Computed values

GGA-PBE run on tetragonal LaMn4Si4Y3 (space group No. 99) finished: unit cell dimension a = 3.928 Å, unit-cell parameter c = 14.87 Å
GGA-PBE run on tetragonal AlBN4Sc2 (space group No. 123) (remark: doubtful: the gap is so narrow that the bands may be crossed or inverted) finished: calculated minimum direct band gap = 0.538 eV
PET-OMAD-S (machine-learned potential) run on TaNb2P3 (space group Fdd2), -0.75% biaxial strain in the (001) plane finished: atomic volume = 15 Å³/atom
MACE-MPA-0 (machine-learned potential) run on hexagonal AlBi2O6Sc (space group No. 187) finished: K0 = 132 GPa